DFT results

1. Lu5W2N5 in I4/mmm, dilute O solute: DFT (r2SCAN) enthalpy of solution of O substituting for N -6.97 eV, solution energy of O on the N site at saturation -0.19 eV, volume change per O atom substituting for N -1.5 Å^3
2. Sc2Hf2N3 in R-3m, oxygen dissolved at low concentration: DFT (r2SCAN) enthalpy of solution of O substituting for N -6.79 eV, solution energy of O on the N site at saturation -0.35 eV, volume change per O atom substituting for N -1.8 Å^3
3. Zr24N31 in R3, oxygen dissolved at low concentration: DFT (r2SCAN) enthalpy of solution of O substituting for N -2.97 eV, solution energy of O on the N site at saturation 1.15 eV, volume change per O atom substituting for N 0.3 Å^3
4. Sc2HfN3 in P-3m1, dilute O solute: DFT (r2SCAN) enthalpy of solution of O substituting for N -6.22 eV, solution energy of O on the N site at saturation -0.13 eV, volume change per O atom substituting for N -1.0 Å^3
5. CaYHf3N5 in R3m, oxygen dissolved at low concentration: DFT (r2SCAN) enthalpy of solution of O substituting for N -6.98 eV, solution energy of O on the N site at saturation -0.56 eV, volume change per O atom substituting for N -3.3 Å^3
6. TiMoN2 in P-6m2, oxygen dissolved at low concentration: DFT (r2SCAN) enthalpy of solution of O substituting for N -2.24 eV, solution energy of O on the N site at saturation 1.35 eV, volume change per O atom substituting for N 0.2 Å^3
7. Mg6Hf13N19 in R-3, oxygen dissolved at low concentration: DFT (r2SCAN) enthalpy of solution of O substituting for N -6.07 eV, solution energy of O on the N site at saturation -0.13 eV, volume change per O atom substituting for N -3.0 Å^3
8. Tb5ZrN6 in C2/m, oxygen dissolved at low concentration: DFT (r2SCAN) enthalpy of solution of O substituting for N -6.64 eV, solution energy of O on the N site at saturation 0.23 eV, volume change per O atom substituting for N -1.2 Å^3
9. Hf2Ti2N3 in R-3m, oxygen dissolved at low concentration: DFT (r2SCAN) enthalpy of solution of O substituting for N -4.59 eV, solution energy of O on the N site at saturation 0.93 eV, volume change per O atom substituting for N 0.0 Å^3
10. Hf2GaN in P63/mmc, oxygen dissolved at low concentration: DFT (r2SCAN) enthalpy of solution of O substituting for N -3.87 eV, solution energy of O on the N site at saturation 1.52 eV, volume change per O atom substituting for N -0.6 Å^3
11. Y4HfN5 in I4, oxygen dissolved at low concentration: DFT (r2SCAN) enthalpy of solution of O substituting for N -6.24 eV, solution energy of O on the N site at saturation 0.35 eV, volume change per O atom substituting for N -1.3 Å^3
12. YHfN2 in I41/amd, dilute O solute: DFT (r2SCAN) enthalpy of solution of O substituting for N -5.22 eV, solution energy of O on the N site at saturation 0.86 eV, volume change per O atom substituting for N -0.1 Å^3
13. Er3WN3 in P4/nmm, oxygen dissolved at low concentration: DFT (r2SCAN) enthalpy of solution of O substituting for N -7.30 eV, solution energy of O on the N site at saturation -0.19 eV, volume change per O atom substituting for N -2.4 Å^3
14. Zr31N32 in Pm-3m, oxygen dissolved at low concentration: DFT (r2SCAN) enthalpy of solution of O substituting for N -3.05 eV, solution energy of O on the N site at saturation 1.16 eV, volume change per O atom substituting for N 0.1 Å^3
15. SmZrN2 in R-3m, oxygen dissolved at low concentration: DFT-PBEsol enthalpy of solution of O substituting for N -6.27 eV, solution energy of O on the N site at saturation 0.16 eV, volume change per O atom substituting for N -1.9 Å^3
16. Zr15N16 in Im-3m, oxygen dissolved at low concentration: DFT (r2SCAN) enthalpy of solution of O substituting for N -2.99 eV, solution energy of O on the N site at saturation 1.22 eV, volume change per O atom substituting for N 0.2 Å^3
17. Sc5Ti4N7 in C2/m, oxygen dissolved at low concentration: DFT (LDA) enthalpy of solution of O substituting for N -6.83 eV, solution energy of O on the N site at saturation 0.38 eV, volume change per O atom substituting for N -1.3 Å^3
18. Sc6Hf2N7 in P-1, dilute O solute: DFT (r2SCAN) enthalpy of solution of O substituting for N -6.33 eV, solution energy of O on the N site at saturation 0.68 eV, volume change per O atom substituting for N -0.6 Å^3
19. Lu5Ta2N5 in I4/mmm, dilute O solute: DFT (r2SCAN) enthalpy of solution of O substituting for N -6.78 eV, solution energy of O on the N site at saturation 0.00 eV, volume change per O atom substituting for N -2.0 Å^3
20. Sc3Ti3N5 in R3m, dilute O solute: DFT (r2SCAN) enthalpy of solution of O substituting for N -6.33 eV, solution energy of O on the N site at saturation 0.17 eV, volume change per O atom substituting for N -1.2 Å^3
21. Lu3Hf2N4 in P-3m1, dilute O solute: DFT (r2SCAN) enthalpy of solution of O substituting for N -6.84 eV, solution energy of O on the N site at saturation -0.18 eV, volume change per O atom substituting for N -1.5 Å^3
22. Y2Hf2N3 in R-3m, dilute O solute: DFT (r2SCAN) enthalpy of solution of O substituting for N -6.62 eV, solution energy of O on the N site at saturation -0.02 eV, volume change per O atom substituting for N -2.3 Å^3
23. CeYN2 in R-3m, oxygen dissolved at low concentration: DFT (r2SCAN) enthalpy of solution of O substituting for N -6.51 eV, solution energy of O on the N site at saturation -0.02 eV, volume change per O atom substituting for N -0.3 Å^3
24. Th4TiN5 in Immm, oxygen dissolved at low concentration: DFT (r2SCAN) enthalpy of solution of O substituting for N -5.33 eV, solution energy of O on the N site at saturation 0.69 eV, volume change per O atom substituting for N -1.4 Å^3